First-principles data

Task: estimate the PBEsol on r2SCAN+rVV10 geometries result for perovskite SrTiO3 with 4 Ca for Sr in 8 formula units (one quasi-random cell, (111) film at -2% biaxial strain, space group P1, pseudocubic axes a ≤ b ≤ c) (remark: not checked against measurements).
Answer: average BEC of Sr along a 2.53 e, average Born effective charge of Sr along the b axis 2.52 e, average Born effective charge of Sr along the c axis 2.50 e, average BEC of Ca along a 2.42 e, average Born effective charge of Ca along the b axis 2.48 e and average Born effective charge of Ca along the c axis 2.63 e

Task: estimate the PBEsol on r2SCAN+rVV10 geometries result for a perovskite superlattice with SrTiO3 and SrZrO3 layered parallel to the (001) plane (3:1 layering, zero stress, Pc, pc axes labelled a ≤ b) (remark: not checked against measurements; its symmetry isn't settled).
Answer: average BEC of Sr along a 2.53 e, average Born effective charge of Sr along the b axis 2.53 e, average Born effective charge of Sr along the c axis 2.57 e, average BEC of Ti along a 6.54 e, average Born effective charge of Ti along the b axis 6.54 e and average Born effective charge of Ti along the c axis 6.65 e